Simulation summary

We ran the study of doping limits (r²SCAN+rVV10, against HSE06's band edges) on RuOsTe4 (P21212) and found that its n-type dopability limit below the conduction-band minimum (CBM) is -0.07 eV and its p-type pinning level E_pin − E_VBM is -0.68 eV.
We ran the study of doping limits (r²SCAN, against HSE06's band edges) on Na3La8CuNb4O24 (P-1) and found that its n-type dopability limit below the conduction-band minimum (CBM) is 2.58 eV.
We ran the study of doping limits (r²SCAN+rVV10, against HSE06's band edges) on rock-salt SnTe and found that its n-type dopability limit below the conduction-band minimum (CBM) is 0.34 eV.
When InGa6Se10 (R32) is calculated with the study of doping limits (r²SCAN+rVV10, against HSE06's band edges), the n-type dopability limit below the conduction-band minimum (CBM) is 0.49 eV.
We ran the study of doping limits (r²SCAN+rVV10, against HSE06's band edges) on orthorhombic K3SbS4 and found that its n-type dopability limit below the conduction-band minimum (CBM) is 0.50 eV.
We ran the study of doping limits (r²SCAN+rVV10, against HSE06's band edges) on GeW2Se4S (P3m1) and found that its n-type dopability limit below the conduction-band minimum (CBM) is 0.41 eV.
When Li3Sr2CuSi2O8 (P2) is calculated with the study of doping limits (r²SCAN, against HSE06's band edges), the n-type dopability limit below the conduction-band minimum (CBM) is 3.61 eV.
We ran the study of doping limits (r²SCAN+rVV10, against HSE06's band edges) on HfZrSe3S (P3m1) and found that its n-type dopability limit below the conduction-band minimum (CBM) is -0.96 eV.